Calculated properties

Calculations on B3N2As in Fmm2 (on the lattice of B3N2P) with r²SCAN+D4 yield a theoretical band-gap energy of 0.00 eV. With DFT-HSE06, we obtain for tiemannite (HgSe) a theoretical band-gap energy of 0.00 eV. In the lab, it shows a band gap of 0.0 eV (zero-gap material). Calculations on Sr2NI in R-3m with DFT-r2SCAN yield a theoretical band-gap energy of 2.27 eV. Calculations on PdS6Br2 in P-1, triclinic (-1% [001] uniaxial strain) with DFT (LDA) yield a theoretical band-gap energy of 0.83 eV. With r²SCAN+rVV10, we obtain for CO2 in Pbcn, orthorhombic (P = 3 GPa) a theoretical band-gap energy of 7.30 eV. Calculations on MoTaS4 in Pmmn, orthorhombic with HSE06+D3(BJ) yield a theoretical band-gap energy of 0.00 eV. Calculations on W2O3I2Br2 in P1, triclinic with r²SCAN+rVV10 yield a theoretical band-gap energy of 0.00 eV. With DFT-HSE06, we obtain for AgI3 in R-3m, rhombohedral (P = 1.5 GPa) a theoretical band-gap energy of 0.88 eV. Calculations on In3GaAs3P in P4/mmm, tetragonal (under biaxial strain of +2.4% in the (001) plane, other dimensions fixed) with DFT-HSE06 yield a theoretical band-gap energy of 0.00 eV. With r²SCAN+D3(BJ), we obtain for V2MoWS8 in Pmm2, orthorhombic (at the lattice parameters of Ta2MoWS8) a theoretical band-gap energy of 0.00 eV. Calculations on TiWRu3Co3 in P-4m2 with TM yield a theoretical band-gap energy of 0.00 eV. Calculations on BaSbS2F in P2_1/c, monoclinic with GW (G₀W₀@r²SCAN) yield a theoretical band-gap energy of 3.13 eV.